At the PET-MAD, in a cluster expansion on structures that the potential relaxed and DFT didn't level, Zr3Ti2Sb3S (P6_3/mcm, #193) (pair: Ti Zr) (remark: or higher) shows a temperature of full disorder by a learned potential's cluster expansion of 4000 K.